[r²SCAN] ferroelectric LiTaO3 (space group R3c, No. 161): self-trapped hole (STH) level above Ev = 2.21 eV, self-trapped hole (STH) binding energy = 0.79 eV